DFT results

Compound & Symmetry & Theory & Cell volume per atom [Å³ per atom] \\
\hline
monoclinic La$_{3}$Al$_{2}$Tl$_{2}$Sn$_{2}$ & Cm, #8 & TM & 27 \\